DFT results

## tetragonal ZrCo2Si2 (space group I4/mmm, #139), point defect Cd_Co, Cd doping level: 25%
r²SCAN+rVV10+SOC results
electronic density of states near the Fermi level (within about 0.4 eV): 0.543 states/eV per atom

## monoclinic TlTe (thallium monotelluride) (space group C2/c, #15), point defect Si_Tl, 1 in every 16 substituted
hybrid DFT (HSE06) results
remark: doubtful
electronic density of states near the Fermi level (within about 0.4 eV): 0.139 states/eV per atom

## hexagonal HfBe2 (space group P6/mmm, #191), point defect Nb_Hf, 1 in every 12 substituted
hybrid DFT (HSE06) results
electronic density of states near the Fermi level (within about 0.4 eV): 0.398 states/eV per atom

## ScZrRuIr (space group Imm2)
r²SCAN+SOC results
electronic density of states near the Fermi level (within about 0.4 eV): 0.315 states/eV per atom

## tetragonal InAgMg2Ba (space group I4mm, #107)
sX-LDA results
electronic density of states near the Fermi level (within about 0.4 eV): 0.643 states/eV per atom

## hexagonal Bi3Au2 (space group P63/mmc, #194), point defect H_i^{0}, 30 atoms/cell
hybrid DFT (HSE06) results
electronic density of states near the Fermi level (within about 0.4 eV): 0.319 states/eV per atom

## orthorhombic RuMgAs (space group Pnma, #62), point defect Mg_Ru^{0}, 24 atoms/cell
DFT (r2SCAN) results
electronic density of states near the Fermi level (within about 0.4 eV): 0.390 states/eV per atom

## tetragonal Ta3B2 (space group P4/mbm, #127), point defect Ir_Ta (6-fold site), 1 in every 18 substituted
DFT-LDA results
electronic density of states near the Fermi level (within about 0.4 eV): 0.298 states/eV per atom

## cubic GaCo6MgC2 (space group Fm-3m, #225)
hybrid DFT (HSE06) results
electronic density of states near the Fermi level (within about 0.4 eV): 0.288 states/eV per atom
spin polarization near the Fermi level: -5.80 %
maximum site-projected spin moment: 1.324 μB

## PtCo2CuAl4 (space group I4/mmm)
DFT (PBEsol) results
electronic density of states near the Fermi level (within about 0.4 eV): 0.482 states/eV per atom
spin polarization near the Fermi level: -11.86 %
maximum site-projected spin moment: 0.594 μB

## trigonal Ni7Fe2 (space group P-31m, #162)
hybrid DFT (HSE06) results
electronic density of states near the Fermi level (within about 0.4 eV): 0.243 states/eV per atom
spin polarization near the Fermi level: -10.76 %
maximum site-projected spin moment: 3.334 μB

## trigonal Ni3Ir2Ru5 (space group P3m1, #156), point defect Mo_Ru (site 5 of 5), Mo doping level: 20%
vdW-DF2 results
electronic density of states near the Fermi level (within about 0.4 eV): 1.164 states/eV per atom
spin polarization near the Fermi level: -22.34 %
total spin moment per cell: 1.649 μB
maximum site-projected spin moment: 0.602 μB

## tetragonal Ga2In2Ca (space group I4/mmm, #139), point defect In_Ga^{0}, 25 atoms/cell
DFT (r2SCAN) results
electronic density of states near the Fermi level (within about 0.4 eV): 0.259 states/eV per atom

## Ba2LaHfO6 (space group C2/m), neutral Hf interstitial, 30-atom cell
DFT (PBEsol) results
remark: doubtful: the average over energy may be far from the value at the Fermi level itself, and can even change the other way
electronic density of states near the Fermi level (within about 0.4 eV): 0.092 states/eV per atom

## orthorhombic GaCuZr (space group Pnma, #62)
DFT (PBEsol) results
electronic density of states near the Fermi level (within about 0.4 eV): 0.701 states/eV per atom

## ScZr2As (space group Cmcm)
DFT (PBEsol) results
electronic density of states near the Fermi level (within about 0.4 eV): 0.883 states/eV per atom

## tetragonal CuPd5Mg4 (space group P4/mmm, #123), point defect Ag_Pd (next to 4 Cu, 4 Mg and 6 Pd), 1 in every 20 substituted
vdW-DF2 results
electronic density of states near the Fermi level (within about 0.4 eV): 0.333 states/eV per atom

## Zr3Ti4As4 (space group Immm), neutral Zr vacancy (11-fold site), 33-atom cell
DFT (r2SCAN) results
electronic density of states near the Fermi level (within about 0.4 eV): 0.664 states/eV per atom

## Pd3Ni5 (space group R-3m)
DFT (PBEsol) results
electronic density of states near the Fermi level (within about 0.4 eV): 1.499 states/eV per atom
spin polarization near the Fermi level: -61.05 %
maximum site-projected spin moment: 0.785 μB

## monoclinic FeMn3B4 (space group Pm, #6)
r²SCAN+SOC results
electronic density of states near the Fermi level (within about 0.4 eV): 0.349 states/eV per atom
maximum site-projected spin moment: 2.409 μB
largest absolute orbital contribution to an atom's magnetic moment: 0.033 μB

## monoclinic RuCoZr2Hf2Si4 (space group Cm, #8)
hybrid DFT (HSE06) results
electronic density of states near the Fermi level (within about 0.4 eV): 0.399 states/eV per atom

## rock-salt scandium nitride, point defect Hf_Sc, Hf doping level: 12.5%
LDA+SOC results
electronic density of states near the Fermi level (within about 0.4 eV): 0.105 states/eV per atom

## monoclinic ZrSeTe (space group Cm, #8)
r²SCAN+rVV10 results
electronic density of states near the Fermi level (within about 0.4 eV): 0.191 states/eV per atom

## rhombohedral AlPd6Ba2As (space group R-3m, #166), point defect Ga_Al, 1 in every 4 substituted
DFT (r2SCAN) results
electronic density of states near the Fermi level (within about 0.4 eV): 0.351 states/eV per atom